{"formula": "InGa4SbP4", "sg": "Cm", "xc": "DFT-PBEsol", "empirically estimated Vickers hardness [GPa]": 6.444, "longitudinal acoustic velocity (polycrystalline average) [km/s]": 5.248, "polycrystalline shear wave velocity [km/s]": 3.015, "Debye temperature (elastic) [K]": 352.5}
{"formula": "MgCN2", "sg": "R-3m, No. 166", "xc": "DFT-HSE06", "calculated energy band gap [eV]": 5.13}
{"formula": "InGa3P3Sb", "sg": "R3m", "xc": "DFT-PBEsol", "incompressibility [GPa]": 63}
{"formula": "BaB2PbO6", "sg": "R-3, No. 148", "case": "+3% biaxial strain in the (10-10) plane", "xc": "DFT-PBEsol", "frequency of the lowest Γ-point optical mode (negative values denote imaginary frequencies) [cm^-1]": 68.55, "mean clamped-ion dielectric constant": 4.020, "directionally averaged long-wavelength refractive index": 2.005}
{"formula": "CuAl2AsTe2", "sg": "I-4m2, No. 119", "xc": "DFT (LDA)", "volume [Å³ per atom]": 25.1}
{"formula": "Hf2VRh9", "sg": "P-3m1, No. 164", "xc": "DFT-r2SCAN", "crystallographic density D_x [g/cm3]": 12.73, "mean nearest-neighbor separation [angstrom]": 2.686, "lattice parameter a [angstrom]": 5.476, "lattice constant c [angstrom]": 6.698, "mean bond length at the V site for 12-fold coordination [angstrom]": 2.702, "mean bond length at the Hf site for 12-fold coordination [angstrom]": 2.755}
{"formula": "CdPb2I6", "sg": "C2/m, No. 12", "xc": "rVV10", "frequency of the lowest Γ-point optical mode (negative values denote imaginary frequencies) [cm^-1]": 13.97}
{"formula": "chalcopyrite ZnGeAs2", "case": "at 2 GPa", "xc": "DFT-PBEsol", "frequency of the lowest Γ-point optical mode (negative values denote imaginary frequencies) [cm^-1]": 63.11}